Simulation summary

| Crystal | Symmetry | Method | Theoretical band-gap energy [eV] |
|---|---|---|---|
| Ga4Se3S | P3m1 | PBE+D3(BJ) | 1.0 |